A neutral O vacancy (site 2 of 4) in SnSiO4 in P21 (24-atom cell) was studied in GGA-PBEsol, where its largest displacement of a host atom equals 0.581 Å. A neutral H interstitial in Zn2SiO4 in I-42d (28-atom cell) was studied in GGA-PBEsol, where its largest displacement of a host atom equals 0.303 Å. The neutral Baᵢ defect in cubic perovskite barium zirconium oxide (40 atoms per supercell) was studied in GGA-PBEsol, where its largest displacement of a host atom equals 0.640 Å. The neutral Nᵢ defect in cubic zirconium(III) nitride (32 atoms per supercell) was studied in GGA-PBEsol, where its largest displacement of a host atom equals 0.299 Å.